First-principles data

formula, symmetry, system, functional, remark, principal ¹¹⁵In hyperfine coupling constant of smallest magnitude [MHz], indium-115 hyperfine tensor eigenvalue with the second-largest absolute value [MHz], principal ¹¹⁵In hyperfine coupling constant of largest magnitude [MHz]
bixbyite In2O3, Ia-3, "C on O's site, charge +3, spin 1/2, about C1 symmetry, nucleus: In with 5 O at 2.04 to 2.33 Å, 3.8 Å from the atom with the most spin", DFT-HSE06, this charge is never the stable one; the isotropic part lacks core polarization, 179, 179, 195
zincblende indium(III) phosphide, F-43m, "Fe substitutional on In (Fe_In), charge -1, spin 2, about D2d symmetry, nucleus: In with 4 P at 2.56 Å, 8.34 Å from the atom with the most spin, mean of 4 alike", DFT-HSE06, the isotropic part lacks core polarization, 2.12, 2.14, 2.54